PBEsol gives CaZn<sub>2</sub>Cu<sub>3</sub> (Cmmm) (+3% axial strain in the [100] direction) (remark: doubtful) an elastic strain energy of 3.439 meV per atom.

PBEsol gives TiMoN2 (C2/m) (+1.6% biaxial strain in the (100) plane) a volume of 10 Å^3/atom.

RPBE predicts that Co3PtSi4 (R3) has an electronic DOS in a window of about ±0.2 eV centered on the Fermi energy of 0.431 states/eV per atom.

PET-MAD-S 1.6 (machine-learned potential) gives Pb4Zr2Sb2O13 (Imm2) (at 9 GPa) a volume of 14 Å^3/atom.

PBE gives PbSiCSn (Pmm2) an electronic DOS in a window of about ±0.2 eV centered on the Fermi energy of 0.293 states/eV per atom.

PBE predicts that ordered Ge<sub>0.25</sub>Si<sub>0.75</sub>O<sub>2</sub> (C2) (remark: doubtful: it includes the strain energy of another functional's geometry) has a heat of formation of -2.4 eV atom⁻¹.

PBEsol gives ordered Ge<sub>2.5</sub>Sn<sub>0.5</sub>N<sub>4</sub> (Pm) (under biaxial strain of -1% in the (100) plane) an average electron effective mass of 0.21 mₑ.

LAK gives Nb<sub>2</sub>CTi (R-3m) an electronic DOS in a window of about ±0.2 eV centered on the Fermi energy of 0.826 states/eV per atom and a mean Fermi speed of 3.524 10⁵ m/s.

PBE gives Sn<sub>5</sub>Si<sub>7</sub> (P3m1) (ε<sub>biax</sub> = +1.6% in the (10-10) plane, all other strains zero) an elastic strain energy of 4.685 meV per atom and an average of the two in-plane principal stresses (tension taken as positive) of 1.896 GPa.

PBEsol predicts that ordered Hg<sub>0.5</sub>Zn<sub>0.5</sub>S (P6<sub>3</sub>mc) has a heat of formation of -0.5 eV atom⁻¹.

PBE gives MgCdS2 (R-3m) (at 4 GPa) a volume of 18 Å^3/atom.

PBEsol predicts that ordered Cu<sub>2</sub>Sb<sub>0.25</sub>As<sub>0.75</sub> (Amm2) (under biaxial strain of +0.5% in the (010) plane) has a calculated VBM–CBM gap of 0.0 eV.

PBE+U predicts that GdAuCu<sub>4</sub>Zn (Pnma) has a net magnetic moment μ of 0.0 μ_B/atom.

LDA predicts that In<sub>5</sub>GaNAs<sub>5</sub> (Cm) (-0.75% axial strain in the [001] direction) has an elastic strain energy of 0.242 meV per atom and a σ (uniaxial, tension positive) of -0.433 GPa.

PBEsol gives HfCoNiSi<sub>2</sub> (I-4m2) (under biaxial strain of +1.5% in the (100) plane) an electronic DOS in a window of about ±0.2 eV centered on the Fermi energy of 0.710 states/eV per atom, a spin polarisation in the vicinity of the Fermi level of 6.47 %, a maximum atom-resolved spin moment of 0.256 Bohr magnetons, an elastic strain energy of 5.581 meV per atom and an average of the two in-plane principal stresses (tension taken as positive) of 4.445 GPa.

PBE+D3(BJ) gives SnPtS<sub>4</sub> (P2/m) an average electron effective mass of 0.54 mₑ.